First-principles data

With PBEsol, we obtain for an isolated sheet of HfZrSnS6 an electron affinity of 5.49 eV.